First-principles data

| formula | space group | system | theory | remark | result |
|---|---|---|---|---|---|
| MnCo₂Al₃ | P4/mmm, no. 123 | - | HSE06 | - | calculated band gap 0.0 eV |
| LaPdZn | Pnma, no. 62 | +1% strain applied along the [001] axis | r2SCAN | - | volume 22 Å³/atom |
| V₂TeSe₆ | P3̄1m, no. 162 | - | rev-vdW-DF2 | - | density of states within about 0.2 eV of the Fermi level 1.000 states/eV per atom; spin polarisation near the Fermi level 92.92 %; largest spin moment on one atom 1.300 μB |
| HfFe₂Al | Pm3̄m, no. 221 | - | PET-OMat-S (machine-learned potential) | - | bulk modulus 153 GPa |
| Si5C3 | P-4m2 | at 1.5 GPa | N12 | doubtful | density of states within about 0.2 eV of the Fermi level 0.260 states/eV per atom |
| selenium(VI) oxide | P4̄2₁c, no. 114 | external pressure of 6 GPa | r2SCAN+D3(BJ) | - | change in volume -16.77 % |
| Ag₂HgSiSe₂Te₂ | Pm, no. 6 | - | PET-MAD-S 1.6 (machine-learned potential) | - | transverse speed of sound in a polycrystal 1.448 km/s; elastic Debye temperature 158.8 K |
| Rb2NiH4 | I4/mmm | - | PET-OMat-S (machine-learned potential) | - | bulk modulus 14 GPa |